Calculated properties

Within transition-state theory on r²SCAN+rVV10, the reaction O-H* + SiMe2(nBu)(NMe2) → O-SiMe2(nBu)* + HNMe2 (SiMe2(nBu)(NMe2) = butyl(dimethylamino)dimethylsilane) on methylated amorphous SiO2 as a model for SiOCH, with 2.8 Si–CH3 nm⁻² and 1.4 OH nm⁻² (1.45 nm² cell, gas at 10 Pa) (remark: this method missed its lab check on sticking probabilities; one patch of a glass that a learned potential made; the slab may have a lower form) is found to have a log10 of the net rate per site in s⁻¹, ignoring competing reactions (150 °C) of 0.1, a log10 of the net rate per site in s⁻¹, ignoring competing reactions (250 °C) of -0.7, a log10 of the net rate per site in s⁻¹, ignoring competing reactions (350 °C) of -1.2 and a log10 of the net rate per site in s⁻¹, ignoring competing reactions (450 °C) of -1.5.